With LAK on r2SCAN geometries, we obtain for the nearest metal to an H on metal at an O vacancy holding two H (charge 0) in low-density amorphous InGaZnO4 (5.53 g/cm³) (remark: such values missed their lab check; a learned potential made the glass; some sites include a lasting rearrangement of the glass) a zinc-67 quadrupolar coupling magnitude C_Q averaged across 4 sites where the atom is zinc of 21.3 MHz, a ⁶⁷Zn C_Q magnitude (min of 4 Zn sites) of 6.3 MHz, a largest absolute ⁶⁷Zn quadrupole coupling constant C_Q among 4 sites occupied by Zn of 47.2 MHz, a variability (1 SD) in the magnitude of the ⁶⁷Zn QCC (C_Q) across 4 Zn-occupied sites of 17.9 MHz, a ⁷¹Ga nuclear quadrupole coupling constant C_Q (mean absolute value, 6 sites with Ga in that position) of 14.3 MHz and a smallest absolute ⁷¹Ga NQCC (C_Q) across 6 sites where that atom is Ga of 7.2 MHz.